{"formula": "InGaZnO4 with an amorphous structure", "case": "O atom (bonded to 3 In, 1 Ga and 1 Zn; to 2 In, 1 Ga and 1 Zn without the defect; 3.92 Å from the defect) at interstitial H (charge -1; as a hydroxyl; nearest metals Zn at 2.6 Å, Ga at 2.7 Å, In at 2.7 Å, Zn at 2.8 Å and Ga at 2.8 Å)", "xc": "r²SCAN", "remark": "such values missed their lab check; a learned potential made the glass; metals trap two of the electrons, and in HSE06 such forms are almost never as stable as charge +1", "¹⁷O NMR quadrupolar coupling parameter C_Q [MHz]": -2.84, "electric-field-gradient (EFG) asymmetry η": 0.31}